Simulation summary

Formula, Symmetry, Case, measured, Functional, Remark, Result
ZrTiC2, Pmmn, -, -, PET-OMAD-S (machine-learned potential), doubtful: it relaxed to a cell whose proportions differ from the given one's by over 8%, lowest optical phonon at the zone centre (negative if imaginary) 167.5 cm⁻¹
Cu2ZnSnS4, I-4, -, -, PET-OMat-S (machine-learned potential), -, lowest optical phonon at the zone centre (negative if imaginary) 72.35 cm⁻¹
OsFe5Pt2, Cmmm, -, -, MACE-MPA-0 (machine-learned potential), -, lowest optical phonon at the zone centre (negative if imaginary) 72.74 cm⁻¹
RhCuAl4, "P4/mmm, no. 123", -, -, SevenNet-l3i5 (machine-learned potential), -, lowest optical phonon at the zone centre (negative if imaginary) -59.07 cm⁻¹
ThV2H2, "P6/mmm, no. 191", -, -, PET-OMat-S (machine-learned potential), -, lowest optical phonon at the zone centre (negative if imaginary) 170.9 cm⁻¹
ordered In0.2Ga0.6Al0.2Sb, "Imm2, no. 44", -, -, PBE, -, lowest optical phonon at the zone centre (negative if imaginary) 35.48 cm⁻¹
gallium nitride, -, -, -, r2SCAN, -, lowest optical phonon at the zone centre (negative if imaginary) 142.6 cm⁻¹
Ti2MoFe, "P2/m, no. 10", -, -, MACE-MPA-0 (machine-learned potential), -, lowest optical phonon at the zone centre (negative if imaginary) 148.4 cm⁻¹
hexagonal Li3P, P63/mmc, +0.5% biaxial strain in the (11-20) plane, -, PBEsol, -, lowest optical phonon at the zone centre (negative if imaginary) 126.8 cm⁻¹
cubic CsO4Cl, -, -, -, PBE, -, lowest optical phonon at the zone centre (negative if imaginary) 22.91 cm⁻¹
RuCuAl4, "P4/nmm, no. 129", -2% biaxial strain in the (001) plane, -, PET-OMat-S (machine-learned potential), -, lowest optical phonon at the zone centre (negative if imaginary) 60.08 cm⁻¹
ordered CdS0.5Se0.5, "P4/mmm, no. 123", -, -, PBEsol+SOC, -, lowest optical phonon at the zone centre (negative if imaginary) 39.72 cm⁻¹
ZrTaSiN, "R3m, no. 160", -, -, MACE-MPA-0 (machine-learned potential), -, lowest optical phonon at the zone centre (negative if imaginary) 94.62 cm⁻¹
HfTiS4, P-3m1, "+2.4% uniaxial strain along [0001], other dimensions held", -, PET-MAD-S 1.6+D3(BJ) (machine-learned potential), -, lowest optical phonon at the zone centre (negative if imaginary) 32.31 cm⁻¹
zinc-blende AlAs, F-43m, -3% uniaxial strain along [111], unstrained AlAs (F-43m): electronic permittivity = 8.16 (300 K), PBEsol, -, lowest optical phonon at the zone centre (negative if imaginary) 358.6 cm⁻¹; mean electronic relative permittivity 9.553
PdCoSi4, "P4/mmm, no. 123", +2.25% biaxial strain in the (001) plane, -, PET-OMAD-S (machine-learned potential), -, lowest optical phonon at the zone centre (negative if imaginary) 141.0 cm⁻¹
Al2SeS, R3m, -, -, PBE+D3(BJ), -, lowest optical phonon at the zone centre (negative if imaginary) 73.61 cm⁻¹; mean electronic relative permittivity 6.412
gallium phosphide, "R-3m, no. 166", -, -, PBEsol, -, lowest optical phonon at the zone centre (negative if imaginary) 67.14 cm⁻¹
MgScSe2I, I-4m2, -, -, PBEsol, -, lowest optical phonon at the zone centre (negative if imaginary) 34.88 cm⁻¹
YMnSi, "P4/nmm, no. 129", -, -, PBEsol, -, lowest optical phonon at the zone centre (negative if imaginary) 129.7 cm⁻¹
aluminum nitride, "P6_3/mmc, no. 194", -, -, PBE, -, lowest optical phonon at the zone centre (negative if imaginary) 183.1 cm⁻¹
SnSb2Te4, -, "sheet, +0.8% biaxial strain in its plane", -, PET-OMat-S (machine-learned potential), -, lowest optical phonon at the zone centre (negative if imaginary) 29.77 cm⁻¹
HfZr2N3, Cmcm, -, -, PET-OMAD-S (machine-learned potential), -, lowest optical phonon at the zone centre (negative if imaginary) 129.7 cm⁻¹
hexagonal diamond silicon, "P6_3/mmc, no. 194", -, -, EDIP (force field), -, lowest optical phonon at the zone centre (negative if imaginary) 187.4 cm⁻¹